Computed values

Task: estimate the r²SCAN result for an In atom (bonded to 6 O; 2.67 Å from the defect) at an O vacancy holding two H (charge 0; as two H on metals; the missing O was bonded to 2 In, 1 Ga and 1 Zn; nearest metals Ga at 1.8 Å, In at 2.2 Å, In at 2.3 Å, Zn at 2.3 Å and In at 3.6 Å) in amorphous InGaZnO4 (cooled at 270 K/ps) (remark: not checked against measurements; a learned potential made the glass; with the core hole its sign may differ).
Answer: initial-state In 1s core-level binding energy shift relative to the In average in the defect-free film 0.05 eV and initial-state indium 1s core-electron binding energy minus that of the same atom without the defect 0.06 eV